When Si substituting for N in Cs4NCl in P-43m (1 in 4) is calculated with GGA-PBEsol (remark: doubtful: the moment doesn't fit the electron count, so bands are partly filled on this k-mesh), the net spin magnetic moment per cell is 1.317 Bohr magnetons and the highest spin moment of any atom is 0.385 Bohr magnetons.

We ran r2SCAN+D3(BJ)-ATM on a neutral missing P atom (next to 3 Al and 1 Ga) in ordered Ga0.2Al0.8P in Imm2, #44 (30-atom cell) and found that its net spin magnetic moment per cell is 1 Bohr magnetons and its highest spin moment of any atom is 0.090 Bohr magnetons.

When Ge on the Al site in wurtzite AlSb (5.56% Ge) is calculated with GGA-PBE (remark: doubtful), the net spin magnetic moment per cell is 0.178 Bohr magnetons and the highest spin moment of any atom is 0.017 Bohr magnetons.

When a neutral Ti vacancy in tetragonal SrTiO3 in I4/mcm (40-atom cell) is calculated with revTPSS (remark: doubtful: the moment doesn't fit the electron count, so bands are partly filled on this k-mesh), the net spin magnetic moment per cell is 2.221 Bohr magnetons and the highest spin moment of any atom is 0.343 Bohr magnetons.

When a neutral P interstitial in ordered AlP0.5As0.5 in R3m, #160 (under -1% of biaxial strain in the (0001) plane ({111} on the underlying cubic axes), 28-atom cell) is calculated with GGA-PBEsol (remark: doubtful: the moment doesn't fit the electron count, so bands are partly filled on this k-mesh), the net spin magnetic moment per cell is 0.732 Bohr magnetons and the highest spin moment of any atom is 0.096 Bohr magnetons.

When Li on the Zn site in SnZn4SiO8 in I-4, #82 (1 in 8) is calculated with r2SCAN+D3(BJ)-ATM, the net spin magnetic moment per cell is 0.999 Bohr magnetons and the highest spin moment of any atom is 0.103 Bohr magnetons.

We ran PBE+D3(BJ) on a neutral S-on-W antisite defect (site 2 of 3) in MoW3S4Te4 in P3m1, #156 (36-atom cell) (remark: doubtful) and found that its net spin magnetic moment per cell is 0.291 Bohr magnetons and its highest spin moment of any atom is 0.075 Bohr magnetons.

We ran GGA-PBEsol on a neutral missing Si atom (site 2 of 2) in ZnSiO3 in Imm2, #44 (30-atom cell) (remark: doubtful) and found that its net spin magnetic moment per cell is 0.224 Bohr magnetons and its highest spin moment of any atom is 0.214 Bohr magnetons.